First-principles data

| formula | symmetry | system | functional | remark | result |
|---|---|---|---|---|---|
| Pd4Te | Fdd2 | (010) surface plane, t_film = 13.2 Å | PET-OMat-S (machine-learned potential) | - | specific surface energy 0.6 J/m2 |
| ordered MgTe0.25S0.75 | Cm | - | PET-OMAD-S (machine-learned potential) | - | compression modulus 49 GPa |
| Ag2CuInSe4 | I-42m | - | rMS-RPBEl | - | electronic DOS in a window of about ±0.2 eV centered on the Fermi energy 0.501 states/eV per atom |
| Li2BaMg2Si2 | R-3m | - | rMS-RPBEl | - | electronic DOS in a window of about ±0.2 eV centered on the Fermi energy 0.080 states/eV per atom |
| Ti3Ir2Sn3 | P-62m | Zr substituting for Ti, 1 in 9 | rev-vdW-DF2 | - | electronic DOS in a window of about ±0.4 eV centered on the Fermi energy 0.722 states/eV per atom |
| Pd5Si | Cmcm | Pb replacing Si (PbSi), substituted fraction x = 1/6 | MACE-MPA-0 (machine-learned potential) | - | energy of substitution 2.3 eV |
| A15 Nb3Te | - | Li replacing Nb (LiNb), Li doping level: 8.33% | MVS | - | electronic DOS in a window of about ±0.4 eV centered on the Fermi energy 0.549 states/eV per atom |
| MgPb5S2Se4 | P-1 | neutral Pb vacancy (VPb) (next to 6 Se), simulation box of 36 atoms | PBEsol | - | average nearest-neighbor outward relaxation at the defect site 0.115 Å; displacement d_max of the most displaced host atom 0.184 Å |
| Nb4ZnC2P | P-6m2 | Au replacing Zn (AuZn), substituted fraction x = 1/4 | r2SCAN | - | energy of substitution -0.2 eV |
| NiCu2Si | I-4m2 | - | MACE-MPA-0 (machine-learned potential) | without LO-TO splitting | maximum zone-center phonon frequency (no LO-TO splitting) 284 1/cm |
| MgPt5Ga | P4/mmm | neutral Mg vacancy (VMg), simulation box of 28 atoms | HISS | - | electronic DOS in a window of about ±0.4 eV centered on the Fermi energy 0.512 states/eV per atom |
| Pb2Sn2SeTe3 | C2/m | (010) surface, 8.9 Å film | r2SCAN | - | ionisation energy 4.6 eV |
| Ti2Al | P6_3/mmc | (10-10) surface plane, t_film = 11.7 Å | r2SCAN | - | mean nearest-neighbour distance 2.624 Å; film thickness measured between the outermost atomic centers 10.56 Å; smallest interatomic separation 2.596 Å |
| Co4CuGa5 | P4/mmm | (110) surface plane, t_film = 8.0 Å | PBEsol | - | specific surface energy 1.5 J/m2 |
| Zr3O2 | R-3c | (10-11) surface, 11.5 Å film | r2SCAN+D3(BJ) | - | electronic DOS in a window of about ±0.2 eV centered on the Fermi energy 0.485 states/eV per atom |
| ScSe2 | P-1 | 2D slab, 3-layer | LDA | - | electron affinity χ 5.0 eV |
| Nb3Al2C | P4132 | - | LDA | - | formation energy from the elements -0.5 eV atom⁻¹ |
| Li4OBr2 | I4/mmm | (100) surface plane, t_film = 9.7 Å | r2SCAN | - | electron affinity χ 1.5 eV |
| BaMg2 | P63/mmc | Ca substituting for Ba, 1 in 12 | PBEsol | - | electronic DOS in a window of about ±0.4 eV centered on the Fermi energy 0.829 states/eV per atom |
| MgCd2SSe2 | Immm | neutral Mg vacancy (VMg), simulation box of 30 atoms | HSE06 | - | calculated widest band gap in the vicinity of the Fermi level 1.298 eV; calculated HOMO-LUMO gap 0.000 eV |
| LaNiGe3 | I4mm | Sb replacing Ge (SbGe) (5-fold site), substituted fraction x = 1/15 | LDA | doubtful: it includes the strain energy of another functional's geometry | energy of substitution 0.7 eV |
| Ti4WAl2C3 | R3m | neutral Ti vacancy (site 3 of 4), 40-atom cell, from the pure elements | r2SCAN | - | E_f 5.8 eV |
| Co4PdNi | P-6m2 | (11-20) surface plane, t_film = 6.3 Å | WC | - | electronic DOS in a window of about ±0.2 eV centered on the Fermi energy 1.127 states/eV per atom; spin polarisation near the Fermi level -73.35 %; largest local spin magnetic moment μ_spin 1.961 Bohr magnetons |
| Ta4W5 | P-3m1 | - | r2SCAN+SOC | - | electronic DOS in a window of about ±0.2 eV centered on the Fermi energy 0.644 states/eV per atom |